Simulation summary

* Cu$_2$HgS (I-42d): r2SCAN atomic volume 21.4 Å³ per atom
* Sc$_8$C$_3$O$_4$N (R-3m): r2SCAN calculated VBM–CBM gap 0.00 eV
* K2TeOF4 (Cmcm): r2SCAN shifted to the HSE06 gap photon energy at which the direct absorption coefficient reaches 1 μm⁻¹ 6.58 eV, calculated onset–gap separation (E$_{onset}$ − E$_{gap}$) 0.12 eV, photon energy at which the direct absorption coefficient reaches 10 μm⁻¹ 6.73 eV, α at 589 nm (direct transitions only) 0.00 per μm, theoretical maximum power conversion efficiency of a 0.5 μm thick solar cell from direct absorption 0.0 %
* DyPt2Ge2 (P4/nmm): r2SCAN L* value 75, color coordinate a* 7, b* coordinate in CIELAB colour space 11, C* value in CIELAB color space 13
* foordite (tin niobate): r2SCAN energy separation between the two highest valence bands 1.00 eV
* La$_2$SiO$_4$(CN$_2$) (P2$_1$/c): r2SCAN m* of holes at 3° from the a-axis 1.2 mₑ, hole effective mass along the b axis 3.5 mₑ, m$_h$* (3° from c*) 4.2 mₑ
* Mg$_5$Rh$_4$Pt (P4/mmm): r2SCAN intensity reflection coefficient at 450 nm 55 %, intensity reflection coefficient at 550 nm 59 %, intensity reflection coefficient at 633 nm 62 %, intensity reflection coefficient at 650 nm 63 %
* Tl$_2$SrCu$_2$F$_7$ (I4/mmm): r2SCAN nearest-neighbour bond length d(Cu–F) 2.02 Å, nearest-neighbour bond length d(Sr–F) 2.67 Å, nearest-neighbour bond length d(Tl–F) 2.70 Å
* Nb$_2$V$_3$Ge (P6$_3$/mmc): r2SCAN σ$_{abs}$/V for a small spherical nanoparticle in water at λ = 400–700 nm 12 μm²/μm³, σ$_{abs}$/V for a small spherical nanoparticle in water at λ = 700–1350 nm 3.8 μm²/μm³
* Mg$_5$Sn$_2$Si$_2$ (Cmce): r2SCAN unscreened free-carrier plasma energy ħω_p 4.38 eV, unscreened plasma energy (minimum over polarisation directions) 0.89 eV, energy of the lowest plasmon mode 13.74 eV, −ε$_1$/ε$_2$ at 633 nm 0.07, absorptance averaged over the solar spectrum in the opaque limit 36 %, luminous transmittance of a 10 nm thick film 14 %
* LaPdScTe3 (P21/m): r2SCAN+rVV10 K$_0$ 56 GPa
* RbMnVO$_4$ (P6$_3$): r2SCAN+U average Bader volume of Rb 27.4 Å³, average Bader volume of Mn 12.7 Å³, average Bader volume of V 7.7 Å³, average Bader volume of O 18.7 Å³
* CaY$_5$S$_6$ (C2/m): r2SCAN average Bader volume of Ca 12.7 Å³, average Bader volume of Y 15.4 Å³, average Bader volume of S 27.7 Å³
* HfTaIr (Pmmn): r2SCAN average Bader volume of Hf 13.7 Å³, average Bader volume of Ta 16.1 Å³, average Bader volume of Ir 24.6 Å³
* VP$_2$O$_7$ (P2$_1$): r2SCAN+U pressure coefficient of the band gap dE_g/dP 11.1 meV/GPa, calculated ∂E$_g$/∂(ln V) -0.65 eV, calculated direct-gap volume deformation potential a$_V$ -0.74 eV, fractional change in magnetic moment per fractional change in volume 0.28, bulk modulus under hydrostatic loading 58.1 GPa
* Nb$_3$SbTe$_3$ (P6$_3$/m): r2SCAN+rVV10 (remark: metallic, and in good metals electrons carry most of the heat) Pugh's ductility index (B/G) 1.72, speed of longitudinal sound waves 4.18 km/s, transverse speed of sound 2.39 km/s, average sound speed v$_{avg}$ 2.66 km/s, Debye temperature (Θ$_D$) 268 K, lower limit of lattice thermal conductivity 0.57 W/m-K
* Na2Mn2CrO6 (C2): r2SCAN+U m*$_h$,a 9.3 mₑ, hole effective mass along the b axis 17 mₑ, effective mass of holes along c* 49 mₑ
* TiNbMn (Imma): r2SCAN atomic volume 16.3 Å³ per atom
* BiRhO$_3$ (Cmcm): r2SCAN Pugh's ductility index (B/G) 2.33, speed of longitudinal sound waves 4.94 km/s, transverse speed of sound 2.58 km/s, average sound speed v$_{avg}$ 2.89 km/s, Debye temperature (Θ$_D$) 374 K, lower limit of lattice thermal conductivity 1.1 W/m-K
* Cr2Rb2S6U (C2/m): HSE06 calculated E$_g$ (direct) 1.89 eV
* YBiIrO6 (P-31c): r2SCAN average Bader volume of Y 12.5 Å³, average Bader volume of Bi 18.0 Å³, average Bader volume of Ir 10.8 Å³, average Bader volume of O 14.0 Å³
* SrNiPdP$_2$ (I-4m2): r2SCAN resistivity–mean free path product along the worst axis 15.2 ×10⁻¹⁶ Ω m²
* NaAgCa$_2$Br$_6$ (R3): r2SCAN+rVV10 average Bader volume of Na 9.4 Å³, average Bader volume of Ag 20.7 Å³, average Bader volume of Ca 13.8 Å³, average Bader volume of Br 39.5 Å³
* La$_3$YAl$_8$ (P3m1): r2SCAN unscreened free-carrier plasma energy ħω_p 3.34 eV, unscreened plasma energy (minimum over polarisation directions) 3.23 eV, energy of the lowest plasmon mode 13.34 eV, −ε$_1$/ε$_2$ at 633 nm 0.07, absorptance averaged over the solar spectrum in the opaque limit 37 %, luminous transmittance of a 10 nm thick film 15 %
* CaCu$_3$Ga$_2$Ru$_2$O$_{12}$ (Pn-3): r2SCAN+U Ru 4d electron count per atom (filled states) 5.6, centroid of the occupied Ru 4d PDOS (E$_{VBM}$ = 0) -4.46 eV, O 2p electron count per atom (filled states) 5.0, centroid of the occupied O 2p PDOS (E$_{VBM}$ = 0) -3.66 eV
* YZrNbN3 (P21/m): HSE06 calculated VBM–CBM gap 0.00 eV
* rock-salt gadolinium monotelluride: r2SCAN+rVV10 unscreened free-carrier plasma energy ħω_p 4.31 eV, energy of the lowest plasmon mode 13.96 eV, −ε$_1$/ε$_2$ at 633 nm 0.85, absorptance averaged over the solar spectrum in the opaque limit 47 %, luminous transmittance of a 10 nm thick film 73 %, absorptive part ε$_2$ of the interband dielectric function averaged from 800 to 2500 nm 17
* Zr$_2$MnIr$_2$CuAl$_2$ (P-4m2): r2SCAN C$_{11}$ 248 GPa, C$_{12}$ 100 GPa, C$_{13}$ 151 GPa, C$_{33}$ 196 GPa, C$_{44}$ 69.7 GPa, C$_{66}$ 27.2 GPa
* LaGe3 (Cmcm): r2SCAN average Bader volume of La 22.5 Å³, average Bader volume of Ge 23.5 Å³
* Mn$_4$Ir$_2$GaSi (P-4m2): r2SCAN atomic volume 13.4 Å³ per atom
* Rb$_3$CdNp$_2$O$_9$ (P-3m1): r2SCAN shifted to the HSE06 gap static refractive index n(0) 2.10, high-frequency dielectric constant 4.39, n(589 nm) 2.17, long-wavelength Δn 0.015, birefringence Δn at 589 nm 0.019, photon energy at which the direct absorption coefficient reaches 1 μm⁻¹ 3.72 eV
* anti-Ruddlesden-Popper Ba$_4$Sb$_2$O: r2SCAN+rVV10 principal EFG component V$_{zz}$ at the Sb site -4.91 ×10²¹ V/m², EFG asymmetry parameter η at the Sb site 0.00, magnitude of C$_Q$(Sb) 64.4 MHz, max. NQR freq. (Sb) 19.3 MHz, principal EFG component V$_{zz}$ at the O site 5.10 ×10²¹ V/m², EFG asymmetry parameter η at the O site 0.00